PET-OMAD-S (machine-learned potential) predicts that ordered In0.75Al0.25Sb [P-43m] has a G_Hill of 21.96 GPa, a Young's modulus E in the Hill approximation of 56.06 GPa, a stiffness matrix element C11 of 61.23 GPa, a stiffness matrix element C12 of 32.13 GPa, a stiffness matrix element C44 of 28.93 GPa and a polycrystalline Poisson's ratio ν (Hill average) of 0.277. PET-OMAD-S (machine-learned potential) predicts that CdZn2S3 [I-4m2] has a G_Hill of 26.94 GPa, a Young's modulus E in the Hill approximation of 71.60 GPa, a stiffness matrix element C11 of 112.9 GPa, a stiffness matrix element C12 of 35.34 GPa, a stiffness matrix element C13 of 59.27 GPa and a stiffness matrix element C33 of 94.55 GPa.